Calculations on RuCs2O4 (Pnma) with r2SCAN yield a density of 4.51 g/cm³ and a cohesive energy of 4.21 eV/atom.
Calculations on rocksalt LaSe with r2SCAN yield a width of the hyperbolic range of photon energy of 0.00 eV, a chroma C* of 21, a lightness L* of 60.6, a redness a* of -11, a yellowness b* of 18 and a least plasma energy over polarisations of 5.46 eV.
Calculations on A15 V3Si (Pm-3n) with PBEsol yield a bulk modulus of 211 GPa. When it is measured, the bulk modulus is 177 GPa.
With rev-vdW-DF2, we obtain for CsPN2 (Cmce) a magnetic moment of 0.00 μB/atom.
With r2SCAN, we obtain for ordered Mg0.25Cd0.75Te (I-42m) a bulk modulus of 40 GPa.
With r2SCAN, for the best-conducting or the mean polarisation, we obtain for Ba4Zn3Ga5 (P-6m2) (remark: above a zero of ε1 at 2.89 eV that is too damped to count) an energy of the lowest plasmon for the best-conducting or the mean polarisation of 9.86 eV.
With r2SCAN, we obtain for YPtGa3 (I4mm) a density of 8.74 g/cm³, an energy above competing phases of 13 meV/atom, a cohesive energy of 4.49 eV/atom and a states at Fermi level of 0.38 per eV per atom.
Calculations on the (110) surface of ZrSi2O6 (C2/c) with r2SCAN yield an ionization potential of 7.16 eV.
With r2SCAN, we obtain for the (112) surface of Ca2Pt2Ag (Immm) a surface energy of 0.92 J/m2.
Calculations on WHo6O12 (R-3) with r2SCAN yield a density of 9.03 g/cm³ and an energy above competing phases of -15 meV/atom.
With r2SCAN+rVV10, we obtain for DySF (P4/nmm) (remark: 4f moments left out) a magnetic moment of 0.00 μB/atom.
Calculations on LaAgO2 (R-3m) with r2SCAN yield a magnetic moment of 0.00 μB/atom.
With an optimally tuned hybrid with spin-orbit coupling, we obtain for Y2Ge2O7 (P43212) a calculated band gap of 6.97 eV.
With r2SCAN, we obtain for VTaC (P3m1) a formation energy of -0.58 eV/atom.
With phonons at Γ and the response to a field (r2SCAN+rVV10), we obtain for ZnBa3O4 (R-3c) a static permittivity, as AMSET was given it of 20.7 and a polar phonon's effective energy of 47 meV.
Calculations on Pd3MnO6 (Cmmm) (temperature: 300, mass of: O, mass: 32.0) with Boltzmann equation in r2SCAN+U, with O's mass set to 32 yield a mean width of the phonons, as a share of their frequency, at 300 K by the Boltzmann equation in r2SCAN+U, with one element's mass changed of 0.91 %, a share of the lattice thermal conductivity that is tunnelling between modes at 300 K by the Boltzmann equation in r2SCAN+U, with one element's mass changed of 1.67 %, a share of the heat-carrying phonons' scattering that is by four-phonon collisions at 300 K by the Boltzmann equation in r2SCAN+U, with one element's mass changed of 7.5 % and a free path beyond which half of the heat is carried at 300 K by the Boltzmann equation in r2SCAN+U, with one element's mass changed of 59.5 nm.
With r2SCAN, we obtain for CuHgSI (Pna21) a lattice thermal conductivity in its best direction at 300 K by the Boltzmann equation in r2SCAN of 0.43 W/(m K).
With r2SCAN, we obtain for MnAlSi (I4mm) a shear modulus of 154 GPa and a Young's modulus of 363 GPa.
With r2SCAN+U, we obtain for V3TiO8 (P1) a density of 3.92 g/cm³ and an energy above competing phases of 23 meV/atom.
Calculations on ThB4O8 (C2/c) (temperature: 50) with HSE06 yield a mean lattice thermal conductivity with one isotope of each element at 50 K by the Boltzmann equation in HSE06 of 144.47 W/(m K), a share of the heat-carrying phonons' scattering that is by four-phonon collisions at 50 K by the Boltzmann equation in HSE06 of 1.2 % and a free path beyond which half of the heat is carried at 50 K by the Boltzmann equation in HSE06 of 3291.6 nm.
With r2SCAN, we obtain for GaSiO3 (P-31m) a density of 4.22 g/cm³, an energy above competing phases of 234 meV/atom and a cohesive energy of 5.49 eV/atom.
Calculations on ZnNaCsTe2(2 2 -1) surface (C2/c) with r2SCAN+rVV10 yield an ionization potential of 4.46 eV.
With r2SCAN, we obtain for Mn4RuGe (Cmmm) a volume of 14.2 Å³/atom.
With r2SCAN, we obtain for Zr2N2Se (P63/mmc) a calculated least direct gap of 1.85 eV.